HSE06 with spin-orbit coupling where it matters, averaged at 300 K, over all directions gives SrCaGe [#62] a mean hole mass in HSE06 of 0.50 mₑ.
r2SCAN+U predicts that CaWF6 [R-3] (remark: the magnetic order is undecided) has a magnetic moment of 0.25 μB/atom.
r2SCAN meta-GGA gives ScIn(BO₃)₂ [#148] a bulk modulus of 175 GPa.
r2SCAN meta-GGA predicts that Pd₇Ag [#225] has a shear modulus of 54 GPa and a Young's modulus of 147 GPa.
r2SCAN+rVV10 predicts that kyawthuite (BiSbO4) [C2/c] has a density of 8.48 g/cm³, an energy above competing phases of -81 meV/atom and a cohesive energy of 4.38 eV/atom.
r2SCAN meta-GGA predicts that Lu₁₅YV₁₆O₆₄ [#119] has a formation energy of -3.25 eV/atom.
r2SCAN meta-GGA gives Fe₂CoAl [#71] a largest atomic moment of 2.70 μB, a magnetisation of 1.58 T, a size of the spin polarisation at Fermi level of 39 % and a lead of parallel spins over the best other order of 96 meV per magnetic atom.
G₀W₀@r2SCAN (with r2SCAN's spin-orbit coupling added) gives Li₂CaSiSe₄ [#121] a calculated least direct gap by G0W0 with spin-orbit coupling of 3.60 eV and a calculated excess of the least direct gap over the band gap by G0W0 with spin-orbit coupling of 0.00 eV.